DFT results

Calculations on the gas-phase reaction NbOBr3 → NbOBr2 + Br with a collision-limit estimate on PBE0-D3(BJ) (remark: not checked against measurements) yield a log10 k_∞ (s⁻¹), upper bound, 200 °C of -23.2, a log10 k_∞ (s⁻¹), upper bound, 300 °C of -16.1 and a log10 k_∞ (s⁻¹), upper bound, 400 °C of -11.1.